First-principles data

r²SCAN+rVV10 predicts that Pb2UO5 in P2_1/c has a shear modulus G of 21 GPa and a Young's modulus of 58 GPa.
r²SCAN gives the (1 0 0) surface of sodium tellurate (Na2TeO4) in Pbcn an E_surf of 0.63 J/m².